{"formula": "CeTiF₇", "sg": "P2₁", "xc": "r²SCAN+U", "VB1–VB2 splitting in the spin channel of the VBM [eV]": 0.00}
{"formula": "LaFe₂PaO₈", "sg": "I4̄m2", "xc": "r²SCAN+U", "VB1–VB2 splitting in the spin channel of the VBM [eV]": 0.15}
{"formula": "MnTiO₃", "sg": "P1̄", "xc": "r²SCAN+U", "VB1–VB2 splitting in the spin channel of the VBM [eV]": 0.06}
{"formula": "C₂₄H₂₄FeN₆O₂S₂", "sg": "P1̄", "xc": "r²SCAN+rVV10", "VB1–VB2 splitting in the spin channel of the VBM [eV]": 1.91, "energy distance to the opposite-spin VBM [eV]": 1.39}
{"formula": "Pu₂O₂(CN₂)", "sg": "P3̄m1", "xc": "r2SCAN", "VB1–VB2 splitting in the spin channel of the VBM [eV]": 0.09}
{"formula": "LaCuNb2O7Cl", "sg": "Pbam", "xc": "r2SCAN", "VB1–VB2 splitting in the spin channel of the VBM [eV]": 0.00}
{"formula": "TlAgTcBr₆", "sg": "P312", "xc": "r²SCAN+rVV10", "VB1–VB2 splitting in the spin channel of the VBM [eV]": 0.05}
{"formula": "Sr₂FeN₂", "sg": "C2/m", "xc": "r2SCAN", "VB1–VB2 splitting in the spin channel of the VBM [eV]": 0.31}
{"formula": "Ag2NiCl4", "sg": "Cmmm", "xc": "r²SCAN+U", "VB1–VB2 splitting in the spin channel of the VBM [eV]": 0.01}
{"formula": "Rb₂NaPuOF₅", "sg": "I4mm", "xc": "r2SCAN", "VB1–VB2 splitting in the spin channel of the VBM [eV]": 0.11, "energy distance to the opposite-spin VBM [eV]": 1.90}
{"formula": "Cs3Ce2BiSe6", "sg": "C2/m", "xc": "r²SCAN+rVV10", "VB1–VB2 splitting in the spin channel of the VBM [eV]": 0.00, "energy distance to the opposite-spin VBM [eV]": 1.55}
{"formula": "RbNaNpCl₆", "sg": "P3̄1c", "xc": "r²SCAN+rVV10", "VB1–VB2 splitting in the spin channel of the VBM [eV]": 0.00, "energy distance to the opposite-spin VBM [eV]": 1.21}
{"formula": "CsHgF₆", "sg": "C2/m", "xc": "r2SCAN", "VB1–VB2 splitting in the spin channel of the VBM [eV]": 0.94}
{"formula": "KMnAs", "sg": "P4/nmm", "xc": "r²SCAN+rVV10", "VB1–VB2 splitting in the spin channel of the VBM [eV]": 0.00}
{"formula": "SrCuCmSe₃", "sg": "Cmcm", "xc": "r²SCAN+rVV10", "VB1–VB2 splitting in the spin channel of the VBM [eV]": 0.00}
{"formula": "MgTaV₂O₆", "sg": "P1", "xc": "r²SCAN+U", "VB1–VB2 splitting in the spin channel of the VBM [eV]": 0.05}